formula	space group	functional	result
BaLa₂VO₅	Immm	r2SCAN+U	average Bader charge of Ba 1.53 e; average Bader charge of La 2.00 e; average Bader charge of V 1.56 e; average Bader charge of O -1.42 e
Sc₂RuPt₃Si₄	P4̄m2	r2SCAN	average Bader charge of Sc 1.69 e; average Bader charge of Ru -0.91 e; average Bader charge of Pt -2.29 e; average Bader charge of Si 1.11 e